YNb (Cm, no. 8) by PBE => min. NN distance for Nb 2.600 angstrom
Re2S3Se (P3m1, no. 156) by PBE+rVV10L => volume 18.2 A^3/atom